Formula  Symmetry  Case  Theory  Remark  Result
alpha-Rb2Te  Pnma  (010) surface, 11.0 Å film  HSE12s+SOC  doubtful: it includes the strain energy of another functional's geometry  surface energy γ 0.20 J m-2
C15 PuAl$_2$  -  -  AM05  -  largest local magnetic moment (spin contribution) 4.978 μB
orthorhombic Ce$_2$U$_2$B$_3$C$_5$  Pmm2  -  SevenNet-0 (machine-learned potential)  -  volume per atom 12.2 Å^3/atom
triclinic In$_{12}$C$_2$P$_3$N  P1  -  r2SCAN  -  average distance from P to its 6 nearest neighbors 2.692 angstrom
tetragonal IrCu$_3$ intermetallic  P4/nmm  (100)-oriented surface, t$_{film}$ = 5.4 Å  r2SCAN  -  avg. NN distance r$_{NN}$ 2.475 angstrom; distance between the top and bottom atomic planes of the slab 4.579 angstrom; shortest interatomic distance d$_{min}$ 2.358 angstrom
cubic indium(III) nitride  F$\bar{4}$3m  $\mathrm{Au_{In}}$, site fraction 1/27  LDA  doubtful: it includes the strain energy of another functional's geometry  substitution energy E$_{sub}$ 4.38 eV
(001) orthorhombic titanium molybdenum silicide TiMoSi surface  Pnma  t$_{film}$ = 4.0 Å  vdW-DF2  -  calculated bandgap energy 0.00 eV
cubic strontium scandium titanium oxide Sr$_2$ScTiO$_6$  Fm$\bar{3}$m  -  OFR2  -  heat of formation -3.12 eV/atom
Nb5Fe4Si4  I4/m  neutral Nb-on-Si antisite, 26-atom cell, from the pure elements  HSE06  doubtful: it includes the strain energy of another functional's geometry  E$_{form}$ 4.44 eV
cubic Cu$_5$Sn intermetallic  F$\bar{4}$3m  neutral $\mathrm{Va_{Cu}}$ (6-fold site), 24-atom supercell  vdW-DF3-opt1  -  mean density of states in a window of roughly ±0.4 eV centred on E$_F$ 0.397 states/eV per atom
Zr10AlSnSb4  C2  neutral Zr-on-Sb antisite, 32-atom cell, from the pure elements  HSE06  doubtful: it includes the strain energy of another functional's geometry  E$_{form}$ 3.18 eV
FrInO2  I-42d  -  MS-PBEl  -  direction-averaged hole mass m$_h$ (harmonic mean) 2.320 m₀